PET-OMAD-S (machine-learned potential) run on Pt2AgAu5 (space group I4/mmm), -3% uniaxial strain along [110], other dimensions held finished: E_strain = 9.937 meV/atom, σ (uniaxial, tension positive) = -6.817 GPa
MS-B86bl run on B3PAsSb (space group P3m1, no. 156), biaxial ε∥ = -1.5%, (0001) plane finished: E_strain = 7.208 meV/atom, average in-plane stress (tensile positive) = -5.331 GPa
r2SCAN run on In2SnS (space group I-42d, no. 122), biaxial ε∥ = +1.5%, (001) plane finished: E_strain = 2.236 meV/atom, average in-plane stress (tensile positive) = 0.761 GPa
MS1 run on wurtzite gallium phosphide (space group P6_3mc, no. 186), +1.6% axial strain along [11-20] at fixed cross-section finished: E_strain = 3.436 meV/atom, σ (uniaxial, tension positive) = 3.041 GPa
rev-vdW-DF2 run on γ-indium monoselenide (space group R3m, no. 160), biaxial ε∥ = -3%, (0001) plane finished: E_strain = 13.13 meV/atom, average in-plane stress (tensile positive) = -2.448 GPa
vdW-DF-cx run on post-perovskite MgGeO3 (space group Cmcm), -2% biaxial strain in the (010) plane finished: E_strain = 11.51 meV/atom, average in-plane stress (tensile positive) = -9.762 GPa
optPBE-vdW run on Na2Pd3O4 (space group Immm, no. 71), uniaxial [001] strain of +1% finished: E_strain = 0.305 meV/atom, σ (uniaxial, tension positive) = 1.008 GPa
WC run on LaBi2O4Br (space group P4/mmm, no. 123), uniaxial [100] strain of +0.8% finished: E_strain = 0.396 meV/atom, σ (uniaxial, tension positive) = 0.913 GPa
Stillinger-Weber (force field) run on Cd2Hg2SeS2Te (space group Pm), +2% uniaxial strain along [010] finished: E_strain = 2.103 meV/atom, σ (uniaxial, tension positive) = 1.220 GPa
r2SCAN+D3(BJ) run on CaN2Cl2 (space group C2/m), +2.4% biaxial strain in the (001) plane, other dimensions held finished: E_strain = 3.537 meV/atom, average in-plane stress (tensile positive) = 0.880 GPa
PBEsol run on KNbO3 (space group Amm2), -0.8% biaxial strain in the (010) plane finished: E_strain = 1.765 meV/atom, average in-plane stress (tensile positive) = -2.784 GPa
r2SCAN run on Na3InI2Cl4 (space group P-1), +1% biaxial strain in the (001) plane finished: E_strain = 0.549 meV/atom, average in-plane stress (tensile positive) = 0.295 GPa
r2SCAN run on SrAl2Te4 (space group I422, no. 97), biaxial ε∥ = -0.75%, (001) plane finished: E_strain = 0.608 meV/atom, average in-plane stress (tensile positive) = -0.390 GPa
PBEsol run on NaAg3ZrSe4 (space group P-43m, no. 215), biaxial ε∥ = +1%, (111) plane finished: E_strain = 0.555 meV/atom, average in-plane stress (tensile positive) = 0.334 GPa
CHGNet 0.3.0 (machine-learned potential) run on Pb2TiNbO6 (space group P4/mmm), -1% biaxial strain in the (001) plane finished: E_strain = 2.039 meV/atom, average in-plane stress (tensile positive) = -2.225 GPa
r2SCAN run on K2CaSn2S4 (space group C2/m, no. 12), biaxial ε∥ = +2.4%, (100) plane finished: E_strain = 3.255 meV/atom, average in-plane stress (tensile positive) = 0.689 GPa
MACE-MPA-0 (machine-learned potential) run on YCd2SbO6 (space group R3), +1.5% shear strain between [0001] and [11-20] finished: E_strain = 0.596 meV/atom, shear stress τ = 0.934 GPa
r2SCAN run on LaCu4In (space group F-43m, no. 216), biaxial ε∥ = -1%, (001) plane finished: E_strain = 1.410 meV/atom, average in-plane stress (tensile positive) = -1.380 GPa
GFN1-xTB (tight binding) run on Sn3Si2Ge (space group Imm2), -0.5% biaxial strain in the (001) plane finished: E_strain = 0.357 meV/atom, average in-plane stress (tensile positive) = -0.419 GPa
r2SCAN run on KNaTiF6 (space group P312), +3% biaxial strain in the (10-10) plane finished: E_strain = 3.109 meV/atom, average in-plane stress (tensile positive) = 0.989 GPa
PET-MAD-S 1.6 (machine-learned potential) run on TiPd2 (space group I4/mmm), -3% uniaxial strain along [001] finished: E_strain = 6.920 meV/atom, σ (uniaxial, tension positive) = -5.027 GPa
PBEsol run on alpha-AgGaO2 (space group R-3m), -2% uniaxial strain along [0001] finished: E_strain = 6.195 meV/atom, σ (uniaxial, tension positive) = -8.175 GPa
PET-MAD-S 1.6 (machine-learned potential) run on Ac4Se3STe2 (space group Cm), -0.5% uniaxial strain along [010] finished: E_strain = 0.010 meV/atom, σ (uniaxial, tension positive) = -0.054 GPa
BEEF-vdW run on ordered GaP0.2As0.2Sb0.6 (space group R3m, no. 160), biaxial ε∥ = +1.6%, (10-10) plane finished: E_strain = 3.926 meV/atom, average in-plane stress (tensile positive) = 1.488 GPa
PBEsol run on Li2ScTlS2Se2 (space group P1), -2.25% uniaxial strain along [010], other dimensions held finished: E_strain = 1.585 meV/atom, σ (uniaxial, tension positive) = -0.929 GPa
LDA run on tetragonal yttrium oxyfluoride, sheared by +3% between the [110] and [001] axes finished: E_strain = 1.566 meV/atom, shear stress τ = 1.313 GPa
LDA run on Li2NaTaS4 (space group P-42m, no. 111), biaxial ε∥ = +4.5%, (001) plane finished: E_strain = 10.35 meV/atom, average in-plane stress (tensile positive) = 1.143 GPa
PET-OMAD-S (machine-learned potential) run on ZrScRh10 (space group C2/m, no. 12), -2.25% axial strain along [100] at fixed cross-section finished: E_strain = 8.398 meV/atom, σ (uniaxial, tension positive) = -8.582 GPa
PBEsol+D3(BJ) run on zinc-blende BP (space group F-43m), +1.5% shear strain between [110] and [001] finished: E_strain = 1.544 meV/atom, shear stress τ = 2.913 GPa
LDA run on Mo (molybdenum) (space group Im-3m, no. 229), biaxial ε∥ = +1.6%, (111) plane (remark: doubtful) finished: E_strain = 10.45 meV/atom
PET-MAD-S 1.6 (machine-learned potential) run on pyrite-type tin dioxide, uniaxial [111] strain of +1% finished: E_strain = 1.048 meV/atom, σ (uniaxial, tension positive) = 3.074 GPa
r2SCAN run on magnesite (magnesium carbonate) (space group R-3c, no. 167), uniaxial [1-100] strain of -4.5% finished: E_strain = 14.66 meV/atom, σ (uniaxial, tension positive) = -11.04 GPa